DFT results

## Ti2ZrN (Cmmm)
r²SCAN results
magnetic moment per atom: 0.00 μB per atom

## Mn3TeO8 (P1)
r2SCAN+U results
remark: the magnetic order is undecided
magnetic moment per atom: 0.00 μB per atom

## pyrochlore cadmium pyrotantalate
HSE06 results
magnetic moment per atom: 0.00 μB per atom

## AuPd3Ca2Si4 (P-4m2)
r²SCAN results
magnetic moment per atom: 0.00 μB per atom